Compound	System	Method	Intramolecular Cl–Si bond length of the adsorbed species [Å]
SiCl4 adsorbed on Si-terminated NiSi2(111) precovered with 3.5 CH3 per nm²	1.15 nm² cell	rev-vdW-DF2	2.04